DFT results

Crystal, Space group, System, Method, Remark, Result
monoclinic titanium tantalum carbide Ti5TaC6(131) slab, "C2/m, No. 12", "Ti5TaC6-terminated, with Ti5TaC6 beneath", DFT-r2SCAN, -, outward relaxation of surface C atoms relative to the slab center 0.02 Å; outward relaxation of surface Ti atoms relative to the slab center -0.10 Å; outward relaxation of surface Ta atoms relative to the slab center -0.10 Å
orthorhombic barium palladium sulfide Ba2PdS3(101) slab, "Immm, No. 71", "Ba-terminated, with S beneath", r2SCAN+rVV10, -, outward relaxation of surface Ba atoms relative to the slab center -0.23 Å
monoclinic intermetallic Ta10W(51-1) slab, "C2/m, No. 12", "Ta10W-terminated, with Ta10W beneath", DFT-r2SCAN, -, outward relaxation of surface Ta atoms relative to the slab center -0.09 Å; outward relaxation of surface W atoms relative to the slab center -0.19 Å
tetragonal intermetallic Y4ScRh5(110) slab, "P4/mmm, No. 123", "Y4ScRh5-terminated, with Y4ScRh5 beneath", DFT-r2SCAN, -, outward relaxation of surface Y atoms relative to the slab center 0.17 Å; outward relaxation of surface Sc atoms relative to the slab center -0.28 Å
monoclinic tin selenide SnSe5(100) slab, "C2/m, No. 12", "terminated by 2 Se, with SnSe beneath", r2SCAN+rVV10, -, outward relaxation of surface Se atoms relative to the slab center -0.01 Å
triclinic Tl3B3S10(101) slab, "P-1, No. 2", "Tl-terminated, with 2 Tl beneath", DFT-r2SCAN, -, outward relaxation of surface Tl atoms relative to the slab center -0.17 Å
monoclinic yttrium bismuth oxide Y2BiO5(21-1) slab, "P21/c, No. 14", "terminated by a half-occupied layer of Y, with 2 O (out of YO2), Bi (out of YBi), 2 O (out of YO2), O, Bi, Y (out of YO2), 2 O, Y (out of YBi), Y (out of YO2), 2 O, O, a half-occupied layer of Y and O beneath", DFT-r2SCAN, -, outward relaxation of surface Y atoms relative to the slab center -0.22 Å
monoclinic thulium molybdenum silicide Tm2Mo3Si4(100) slab, "P21/c, No. 14", "Si-terminated, with Tm beneath", DFT-r2SCAN, -, outward relaxation of surface Si atoms relative to the slab center -0.02 Å
orthorhombic NH4BePO4(100) slab, "Pna21, No. 33", "terminated by a half-occupied layer of H, with a half-occupied layer of N2H4O2, a half-occupied layer of H and Be beneath", DFT-r2SCAN, -, outward relaxation of surface H atoms relative to the slab center -0.18 Å
hexagonal intermetallic DyAgPb(10-10) slab, "P63mc, No. 186", "terminated by a half-occupied layer of Dy, with AgPb beneath", DFT-r2SCAN, -, outward relaxation of surface Dy atoms relative to the slab center -0.59 Å
orthorhombic calcium manganese nitride Ca3MnN3(010) slab, "Cmcm, No. 63", "Ca-terminated, with 2 Ca beneath", DFT-r2SCAN, "The ionisation energy lies outside the usual range, so it may be wrong", outward relaxation of surface Ca atoms relative to the slab center 0.12 Å
monoclinic AgAlTeSe(010) slab, "Cc, No. 9", "AlSe-terminated, with AgTe beneath", r2SCAN+rVV10, -, outward relaxation of surface Al atoms relative to the slab center -0.66 Å; outward relaxation of surface Se atoms relative to the slab center 0.37 Å
BaAuGa, P213, "(201) surface, ending in Au over Au and BaGa", DFT-r2SCAN, -, outward relaxation of surface Au atoms relative to the slab center -0.92 Å
NbNi4P16, C2/c, "(110) surface, ending in NiP2 over 2 P", DFT-r2SCAN, -, outward relaxation of surface Ni atoms relative to the slab center -0.49 Å
rhombohedral intermetallic Sc2Co3Ir(10-11) slab, "R-3m, No. 166", "terminated by a half-occupied layer of Co, with Sc beneath", DFT-r2SCAN, -, outward relaxation of surface Co atoms relative to the slab center -0.15 Å
monoclinic Sr2MgTeO6(20-1) slab, "C2/m, No. 12", "terminated by a half-occupied layer of Mg, with SrO2 beneath", DFT-r2SCAN, -, outward relaxation of surface Mg atoms relative to the slab center -0.49 Å